Computed values

compound & symmetry & case & theory & remark & result \\
\hline
a-In-Zn-O (cation ratio In:Zn = 5:1) & - & In atom (bonded to 5 O at 2.04 to 2.18 Å), defect-free, melt-quenched sample 5 & LAK on r²SCAN geometries & such values missed their lab check, which had only other elements; a learned potential made the glass & ¹¹⁵In quadrupolar coupling constant C_Q 164 MHz \\
Rh(111) with no preadsorbed species & - & band of the antisymmetric B-F stretch of F bonded to B (one mode per cell) at the reacting site before the step F* + BF2* → BF3 (earlier: BF3 dissociates at its bond to F), cell area 1.0 nm² & r²SCAN+rVV10 & not checked against measurements & I$_{IR}$ per cell (E ⊥ surface) 13 km/mol \\
amorphous In-Ga oxide (In:Ga = 3:1) & - & O atom (bonded to 3 In and 1 Ga; 4.00 Å from the defect) at interstitial H (charge +1; as a hydroxyl; nearest metals In at 2.6 Å, Ga at 2.6 Å, Ga at 2.7 Å, In at 2.9 Å and In at 2.9 Å) & r²SCAN & such values missed their lab check; a learned potential made the glass & ¹⁷O quadrupolar coupling constant C_Q 1.56 MHz; EFG tensor asymmetry 0.74 \\
HF-loaded (8.1 per nm²) GaN(10$\bar{1}$0) with one F bound to each top Ga and one H bound to each top N & - & removal of one surface atom as GaF3(g), 0.99 nm² surface cell & rev-vdW-DF2//r²SCAN+rVV10 & not checked against measurements; a rebuilt layer, which a real surface needn't reach; an upper bound & energy of removal at the most favourable site found, using surface ligands where any are needed 2.23 eV \\
MoC & P$\bar{6}$m2 & iron diffusion by exchange with a vacancy, substitutional on the Mo site, paired with V_Mo & r²SCAN & - & Bader charge of Fe in the lowest-energy configuration 0.76 e; magnetic moment of Fe in the lowest-energy state 1.44 Bohr magnetons; defect-induced volume change upon relaxation, lowest-energy state -6.1 Å3; d$_{min}$(Fe-C) in the lowest-energy configuration 2.04 Å \\
α-cristobalite SiO$_2$(101) slab bearing 4.9 single silanols (≡Si-OH) per square nanometer of surface & - & band of the bend of OH bonded to Si (mixed with the Si-O stretch of OH bonded to Si; the 3rd highest in wavenumber of 3 such; 2 modes per cell) at the reacting site after the step O-H* + Si(nPr)(OMe)3 → O-Si(OMe)3* + C3H8, cell area 1.6 nm² & r²SCAN+rVV10 & such values missed their lab check in r2SCAN+rVV10; the product may have lower forms & harmonic frequency ω of the band's lowest-frequency mode 892 1/cm; max. harmonic freq. in the band 923 1/cm; harmonic infrared absorption frequency for surface-normal polarisation 922 1/cm; ν̃_harm for in-plane polarised light 892 1/cm \\
C$_2$H$_4$ adsorption on Si$_{0.5}$Ge$_{0.5}$(100), each dimer OH-terminated at Si and H-terminated at Ge, in an alternating (zigzag) arrangement along the row & - & coverage 0.82 per nm², reacted: 1 of its C on 1 Si, 1 of its C on 1 Ge, inserted into a surface bond, and in the surface 1 Ge-Si bond opened & r²SCAN+rVV10 & not checked against measurements; one random arrangement of the alloy; other products may be lower & reactive adsorption energy relative to the gas-phase molecule (negative = exothermic) -1.33 eV \\
gas-phase dissociative electron attachment e⁻ + Co(CO)(NO)(NMe3) → Co(CO)(NMe3) + NO⁻ & - & - & PBE0-D3(BJ)//ωB97X-D3(BJ) & not checked against measurements & thermodynamic threshold (T = 0 K) 1.67 eV \\
rhombohedral BaTiO3 & R3m & interstitial Ru, with the pure elements as reservoirs & rev-vdW-DF2 with HSE06 band edges & a lower state may be missing; not checked against measurements & ΔH$_f$ (E$_F$ = E$_{VBM}$ + E$_g$/2) 4.94 eV; defect charge state q (E$_F$ at midgap) 3 e \\
ZrHfO$_4$ & Pc & silicon–scandium defect pair (Si$_{\mathrm{Hf}}$–Sc$_{\mathrm{Hf}}$), ferroelectric orthorhombic phase with alternating (001) planes of Hf and Zr, q = -1 & r²SCAN & such values missed their lab check & initial-state O 1s core-level shift ΔE$_B$ with respect to the perfect crystal for the atom at 3.1 Å from the defect centre -0.23 eV; initial-state O 1s core-level shift ΔE$_B$ with respect to the perfect crystal for the atom at 3.2 Å from the defect centre -0.71 eV; initial-state ΔE$_B$(O 1s), defective minus perfect crystal, for a single atom 3.5 Å from the defect centre (lower signed value of 2 site types there) -0.30 eV; initial-state ΔE$_B$(O 1s) w.r.t. perfect crystal (one atom at r = 3.5 Å from defect center, higher-valued of 2 site types at this r) 0.37 eV; initial-state ΔE$_B$(O 1s), defective minus perfect crystal, for a single atom 3.7 Å from the defect centre (lower signed value of 2 site types there) -0.78 eV; initial-state ΔE$_B$(O 1s) w.r.t. perfect crystal (one atom at r = 3.7 Å from defect center, higher-valued of 2 site types at this r) -0.24 eV \\
bare (111)-oriented platinum surface & - & ordered monolayer of the sulfonic acid C4H10O3S (R-SO3H → RSO3* + ½ H2, R = butyl), 4.28 × 10¹⁴ molecules/cm², 2 per cell & BEEF-vdW on rev-vdW-DF2 geometries & not checked against measurements; includes a rearrangement of the surface & monolayer formation energy per molecule from the uncoated substrate and the vapor (negative values favorable) -0.27 eV \\
baddeleyite-type HfO$_2$ & - & titanium–magnesium defect pair (Ti$_{\mathrm{Hf}}$–Mg$_{\mathrm{Hf}}$), total spin moment of 0 μB in the 0 charge state and 1 μB in the -1 charge state, with a metastable structure in the -1 charge state & r²SCAN & one charge is never the lowest (negative U); the host also self-traps holes; such energies were too low in their lab check & vertical optical transition energy for hole ionization at q = 0 4.03 eV \\
SiO$_2$ on (001)-oriented Si & - & added Br atom (bonded to 1 Si at 2.20 Å; 2.7 Å into the amorphous SiO2 from the interface) at a Si dangling bond (backed by three O) with added Br (charge 0; 2.9 Å into the amorphous SiO2 from the interface) in a stack & r²SCAN ΔSCF on HSE06 geometries & atoms' shifts narrowly missed their lab check; one small model of the interface & Br 3d5/2 BE (vs. Si VBM, calibrated to one measured peak) 70.07 eV \\
hydroxylated monoclinic ZrO$_2$($\bar{1}$11) with terminal OH at 2.3, bridging OH at 2.3 and H$_2$O at 2.3 per nm² & - & etch step *Zr + *OH + HF(g) + HF(g) → *Zr-F + HF(g) + H2O(g) (HF turning OH into H2O, with a second HF as the proton's relay), 1.33 nm² surface cell & HSE06-D3(BJ)//r²SCAN+rVV10 & not checked against measurements; the product is barely a minimum & ΔE (separated reactants → adsorbed products) -1.59 eV; energy cost of releasing both volatile products from the surface into the gas phase 1.12 eV \\
OH⁻-induced rupture of the Ge-O linkage in the Ge(SiH$_3$)$_3$-OH cluster (a model of SiGe) in aqueous solution & - & associative pathway, 3 additional explicit waters, etchant concentration 1 mol/L & ωB97M-V/SMD//B3LYP-D4 & this method missed its lab check & free energy of activation ΔG$_{act}$ (25 °C, max. rise from reactants or any prior minimum) 28.9 kJ/mol; common logarithm of the transition-state theory (TST) rate per bond per second in 1 molar etchant at 25 °C 7.7; log10 of the dilute-limit bimolecular TST rate constant per bond in M⁻¹ s⁻¹ at 25 °C 7.7 \\
MgO & - & hydrogen–titanium defect pair (H$_{\mathrm{i}}$–Ti$_{\mathrm{Mg}}$), ground-state configuration in each charge state & DD-r²SCAN & the supercell may bias an open shell's anisotropy; not checked against measurements & biaxial strain coefficient of the defect formation energy ((001) plane, tensile positive), lowest value over all orientations, charge state 0 -129 meV/%; max. slope of formation energy vs. (001) biaxial tensile strain across orientational variants of the defect, charge 0 -129 meV/%; dE_f/dε for uniaxial stress ∥ [110] (ε > 0 in tension, q = 0, min. over orientations) -69 meV/%; dE_f/dε for uniaxial stress ∥ [110] (ε > 0 in tension, q = 0, max. over orientations) -51 meV/% \\
bare hexagonal La2O3(0001) & - & band of the umbrella of CH3 bonded to N (mixed with the antisymmetric deformation of CH3 bonded to N; 2 modes per cell) at the reacting site after the step SiMe3(NMe2) → SiMe3* + NMe2*, 1.2 nm² cell & PBEsol & not checked against measurements; the product may have lower forms; rough, from few k-points & IR intensity per cell summed over both in-plane directions 13 km/mol \\
inward diffusion of N at the ferromagnetic Ni(111) surface & - & the most weakly bound atom of an adsorbed layer of 4.2 N atoms/nm² (2 per cell), with the others left on the surface, from its most stable site on the surface to that up to 2.15 Å deep & BEEF-vdW + harmonic transition-state theory on rescaled rev-vdW-DF2 geometries and vibrations & not checked against measurements; the saddle leads to a state with another adatom moved & decimal logarithm of the rate constant k in reciprocal seconds at 200 °C 1.9; decimal logarithm of the rate constant k in reciprocal seconds at 300 °C 3.9; decimal logarithm of the rate constant k in reciprocal seconds at 400 °C 5.3 \\
one S atom on free-standing graphene with a six-atom hole (one ring) whose 6 rim atoms are replaced by O & - & - & rev-vdW-DF2 on r²SCAN+rVV10 geometries & r2SCAN+rVV10 missed the one such barrier measured; partly strain, at r2SCAN+rVV10's lattice constant & penetration TS energy referenced to an adatom on the defect-free sheet 0.83 eV \\
amorphous indium zinc oxide (1:1 In:Zn) with one O replaced by F & - & threefold O site in the pristine host, with Zn at 1.95 Å and In at 2.05 and 2.11 Å & DD-PBE0 & a learned potential made the glass; not checked against measurements; one site in one model; includes a lasting rearrangement of the glass & Fermi level, counted upwards from the conduction band minimum, at which the ion takes two electrons and parts into a neutral O vacancy and a distant ion (charge +1) 0.50 eV \\
cristobalite-like GeSe$_2$ & I$\bar{4}$2d & iridium-on-germanium substitution (Ir$_{\mathrm{Ge}}$) & HSE06 & spin-orbit coupling matters here, and is left out; less sure for a partly filled d or f shell; the carriers may be the host's own; the host's gap may be too narrow & (-1/-3) charge transition level above the VBM 1.97 eV; (-1/-3) charge transition level below the CBM 0.47 eV \\
gas-phase oxidative addition of SiHCl$_3$ to RhCl(CO)$_2$ to form RhH(SiCl$_3$)Cl(CO)$_2$ & - & - & collision-limit rate theory on PW6B95-D3(BJ)//ωB97X-D3(BJ) & the same calculation in ωB97M-V missed its lab check on rates; no saddle was found, and the real rate may be far lower; may be far slower at low pressure & log10 of an upper limit on the rate constant (cm³ molecule⁻¹ s⁻¹) at 100 °C in the high-pressure limit -9.6; log10 of an upper limit on the rate constant (cm³ molecule⁻¹ s⁻¹) at 200 °C in the high-pressure limit -9.6; log10 of an upper limit on the rate constant (cm³ molecule⁻¹ s⁻¹) at 300 °C in the high-pressure limit -9.5; log10 of an upper limit on the rate constant (cm³ molecule⁻¹ s⁻¹) at 400 °C in the high-pressure limit -9.6 \\
Ru & P6$_3$/mmc & periodically ordered alloy containing 1 Cr_Ru per 16 Ru lattice sites, P$\bar{6}$m2 Ru$_{15}$Cr cell, zero net charge, [0001] tensile loading, transverse and shear stresses relaxed & r²SCAN & - & transverse strain along [2$\bar{1}$$\bar{1}$0] at 15% tensile strain -2.4 % \\
polar orthorhombic (Pca21) Hf$_{0.25}$Zr$_{0.75}$O$_2$ with Mg on 3.12% of the cation sites and compensating vacancies on 1.56% of the O sites & - & stress-free, single Zr$_{24}$Hf$_7$MgO$_{63}$ special quasirandom structure, collective polarization reversal through the nonpolar tetragonal intermediate & PBEsol & the same calculation in r2SCAN+rVV10 missed its lab check; real films switch at far lower fields & theoretical intrinsic coercivity from the steepest slope of the polarization-reversal path, forward 9.9 MV/cm; intrinsic E$_c$ from the steepest slope of the path (backward) 8.1 MV/cm \\